First-principles data

| formula | case | method | lowest principal value of the force dipole tensor at defect charge q = 0 (positive when it dilates the crystal) [eV] | median of the three elastic dipole tensor eigenvalues for the defect with charge 0 (positive when the crystal tends to expand) [eV] | largest principal value of the elastic dipole tensor in charge state 0 (positive for lattice expansion) [eV] |
|---|---|---|---|---|---|
| alpha-germanium | aluminum–phosphorus defect pair (Al_Ge–P_Ge), most stable configuration of each charge state | DFT-HSE06 | -1.6 | -1.3 | -1.3 |